Simulation summary

Ag2In2Te3Se in C2 was studied in r2SCAN, where its S-wave velocity of the polycrystalline material equals 1.564 km/s and its Debye temperature Θ_D from the average sound velocity equals 164.2 K.
As measured, undoped BeSe (F-43m) has a band gap of 4.2 eV. Within GW (G0W0@r2SCAN), Sn substituting for Be in zinc-blende BeSe in F-43m (1 in 16) (remark: doubtful) is found to have a calculated max. energy gap near E_F of 1.635 eV.
Within PBEsol, TaRu3Co2Al4 in Amm2 (remark: without LO-TO splitting) is found to have a highest-frequency Γ mode without LO–TO splitting of 385 cm^-1.
Within r2SCAN, Mg3Tl4Al2 in C2/m, monoclinic is found to have a ρ_calc of 7.375 g/cm³, an average nearest-neighbor distance of 2.955 Å, an a-axis length of 11.08 Å, a b of 5.114 Å, a length of lattice vector c of 9.086 Å and a β (conventional cell) of 124.3 degrees.
Within HSE06, the (100) surface of Al2BP3 in Imm2, orthorhombic (film thickness 7.2 Å) is found to have an ionisation energy of 6.0 eV.
Within WC, the Ti_Hf defect in tetragonal SrHfO3 (1 out of 6) (remark: doubtful: it includes the strain energy of another functional's geometry) is found to have a ΔE_sub of 1.1 eV.
Within HSE06, the (010) surface of Pt2B in Fddd, orthorhombic (film thickness 4.3 Å) (remark: doubtful: it includes the strain energy of another functional's geometry) is found to have a surface energy σ of 1.6 J/m².
The (001) surface of YPo in Fm-3m (12.5 Å film) was studied in PBEsol, where its DOS within ~0.2 eV of E_F equals 0.641 states/eV per atom.
Within HISS, the (10-10) surface of Ti2Co3Ge in P63/mmc, hexagonal (film thickness 4.2 Å) (remark: doubtful: it includes the strain energy of another functional's geometry) is found to have a surface energy σ of 2.8 J/m².
TiNb2 in I4/mmm, tetragonal was studied in HSE06, where its calculated E_gap equals 0.0 eV.
Within r2SCAN+rVV10, the (110) surface of Sc4TiIn5 in P4/mmm (8.8 Å film) (remark: doubtful: it includes the strain energy of another functional's geometry) is found to have a surface energy σ of 1.3 J/m².
The (110) surface of Nb4VMn5 in P4/mmm (8.5 Å film) was studied in vdW-DF2 (remark: doubtful), where its DOS within ~0.2 eV of E_F equals 0.940 states/eV per atom, its spin polarisation near the Fermi level equals -21.75 % and its largest on-site spin moment equals 1.693 Bohr magnetons.
Within PBEsol, ordered Zr0.6Ti0.4N in I4/mmm, tetragonal is found to have an E_f of -1.9 eV/atom.
A two-dimensional (2D) nanosheet of ordered InTe0.5Se0.5 in P-3m1, trigonal (2-layer slab) was studied in rMS-RPBEl, where its electron affinity (EA) equals 4.3 eV.
Cd5STeSe3 in Pm, monoclinic was studied in PET-OMat-S (machine-learned potential), where its E_f equals -0.6 eV/atom.
Within MACE-MPA-0 (machine-learned potential), the P_S defect (site 2 of 3) in Sc6SeS5 in C2/m, monoclinic (1 out of 20) is found to have a ΔE_sub of 0.4 eV.
A neutral As interstitial in Al7As6Sb in R3m (42-atom cell) was studied in r2SCAN, where its calculated max. energy gap near E_F equals 0.388 eV and its calculated energy gap between occupied and unoccupied states equals 0.388 eV.
The (11-20) surface of MgLaCuP2 in P3m1, trigonal (film thickness 6.2 Å) was studied in MACE-MPA-0 (machine-learned potential), where its surface energy σ equals 0.9 J/m².
Within r2SCAN+D3(BJ)-ATM, the (110) surface of SrRhAuGa2 in P4/nmm, tetragonal (film thickness 6.5 Å) is found to have a surface energy σ of 1.3 J/m².
Within SevenNet-l3i5 (machine-learned potential), the (010) surface of Ca3Ir2Ge4 in C2/m, monoclinic (film thickness 6.4 Å) is found to have a surface energy σ of 0.8 J/m².
The O_F defect (site 1 of 3) in CaPdF5 in C2/c, monoclinic (O doping level: 5%) was studied in PBEsol (remark: doubtful: a missing or small moment may come from starting with too little spin, or none), where its net spin magnetic moment per cell equals 1 Bohr magnetons and its largest on-site spin moment equals 0.405 Bohr magnetons.
Within PET-MAD-S 1.6 (machine-learned potential), the (11-20) surface of MgSc2Pd4Sn in R-3m, rhombohedral (film thickness 4.6 Å) is found to have a surface energy σ of 1.2 J/m².
A two-dimensional (2D) nanosheet of Ta2NbMo2S10 in Cm, monoclinic (1-layer) was studied in rVV10, where its WF equals 6.0 eV.
The (100) surface of Ca2Pd2Ag in Immm, orthorhombic (film thickness 4.5 Å) was studied in r2SCAN, where its average nearest-neighbor distance equals 2.718 Å, its height difference between the highest and lowest nuclei in the film equals 3.015 Å and its minimum atomic pair distance r_min equals 2.623 Å.
Within r2SCAN, Sn substituting for In in Pd3Cu2In in C2/m (1 in 6) is found to have an a-axis length of 4.159 Å, a b of 12.46 Å, a length of lattice vector c of 6.744 Å, an average bond length at the dopant site (14 nearest neighbors) of 2.905 Å and a relative change in volume per atom of 0.056 %.
Within LDA, the Bi_Se^{0} defect (site 5 of 6) in KP2BiSe6 in P21, monoclinic (40-atom supercell) is found to have a net spin magnetic moment per cell of 1 Bohr magnetons and a largest on-site spin moment of 0.627 Bohr magnetons.
The (010) surface of ordered Rb0.6Li0.4I in Immm, orthorhombic (film thickness 12.2 Å) was studied in r2SCAN, where its electron affinity (EA) equals 1.6 eV.
The V_Cd^{0} defect (site 3 of 5) in Cd5ZnSTe5 in Pmm2, orthorhombic (24-site supercell, all Δμ = 0 relative to the elemental phases) was studied in PET-OMat-S (machine-learned potential), where its defect formation enthalpy ΔH_f equals 2.3 eV.
Within rev-vdW-DF2, the (0001) surface of TaIr3 in R-3m, rhombohedral (film thickness 11.1 Å) is found to have a calculated E_gap of 0.0 eV.
The Cl_S defect (3-fold site) in LaCr6S8 in R-3, rhombohedral (1 out of 16) was studied in PET-MAD-S 1.6 (machine-learned potential), where its ΔE_sub equals 0.0 eV.
Within HSE06, the (001) surface of FeCo4Ni4 in I4/mmm, tetragonal (film thickness 3.5 Å) (remark: doubtful: it includes the strain energy of another functional's geometry) is found to have a surface energy σ of 1.7 J/m².
The (010) surface of PdTeSe in P21/m, monoclinic (film thickness 11.7 Å) was studied in r2SCAN, where its WF equals 5.1 eV.